SiH2CH3 adsorbed on the Si-terminated Mo3Si(110) surface pre-covered by 5.9 I nm⁻², 1.35 nm² cell
functional: rev-vdW-DF2
shortest silicon-silicon bond from adsorbate to surface: 2.39 Å
shortest adsorbate-to-substrate Si–Mo bond distance: 2.50 Å
shortest adsorbate-to-substrate H–Mo bond distance: 1.78 Å
intramolecular C–H bond length of the adsorbed species: 1.10 Å
intramolecular C–Si bond length of the adsorbed species: 1.86 Å
largest Si-H bond length inside the adsorbate: 1.82 Å